Simulation summary

Within LAK on r2SCAN geometries, a Zn atom (bonded to 4 O; 3.43 Å from the defect) at interstitial H (charge -1; as H on metal; nearest metals Zn at 1.7 Å, In at 1.9 Å, Zn at 2.8 Å, Zn at 3.0 Å and Zn at 3.4 Å) in amorphous indium zinc oxide with an atomic In:Zn ratio of 2:1 (remark: such values missed their lab check; a learned potential made the glass; usually not the lowest form at this charge; includes a lasting rearrangement of the glass) is found to have a QCC C_Q for Zn-67 of 14.3 MHz. Within HSE06 on r2SCAN geometries, a Zn atom (bonded to 4 O; 3.61 Å from the defect) at an O vacancy holding two H (charge +2; as one H on metal and a hydroxyl; the missing O was bonded to 2 Ga and 1 Zn; nearest metals Ga at 1.9 Å, Ga at 1.9 Å, Ga at 2.9 Å, Zn at 3.0 Å and Zn at 3.3 Å) in amorphous gallium zinc oxide with an atomic Ga:Zn ratio of 1:2 (remark: such values missed their lab check; a learned potential made the glass) is found to have a QCC C_Q for Zn-67 of 19.3 MHz.